We ran HSE06 on YCuF6 [R-3] (remark: doubtful: it relaxed to a cell whose proportions differ from the given one's by over 8%) and found that its ΔE_f is -2.90 eV/atom. We ran LDA on Li2C2N2SeS [P1] (P1 order with 56% unlike pairs) (remark: doubtful: it includes the strain energy of another functional's geometry) and found that its ΔE_f is -0.27 eV/atom. When PbHgSeTe [Pmm2] is calculated with PBEsol, the ΔE_f is -0.14 eV/atom. We ran r²SCAN on monoclinic HfSeTe3V [#6] (remark: doubtful: it includes the strain energy of another functional's geometry) and found that its ΔE_f is -0.82 eV/atom. We ran HSE06 on Pb4Sn2S3Se3 [Cm] and found that its ΔE_f is -0.51 eV/atom. We ran r²SCAN on tetragonal Nb3Ta5 [#123] and found that its ΔE_f is 0.00 eV/atom. We ran WC on tetragonal BiInSc [#129] (remark: doubtful: it includes the strain energy of another functional's geometry) and found that its ΔE_f is -0.37 eV/atom. When tetragonal FeMn4 [#87] is calculated with r²SCAN-L (remark: doubtful: it includes the strain energy of another functional's geometry), the ΔE_f is 0.14 eV/atom. When A15 SbV3 [#223] is calculated with PET-MAD-S 1.6 (machine-learned potential), the ΔE_f is -0.26 eV/atom. When Sr2Ca2SbBiSe [I4mm] is calculated with MS1 (remark: doubtful: it includes the strain energy of another functional's geometry), the ΔE_f is -1.23 eV/atom. We ran LDA on CsRbIrCl4Br2 [I-4m2] (remark: doubtful: it includes the strain energy of another functional's geometry) and found that its ΔE_f is -1.38 eV/atom. We ran r²SCAN+rVV10 on orthorhombic Mn4TaTi3 [#69] and found that its ΔE_f is -0.13 eV/atom.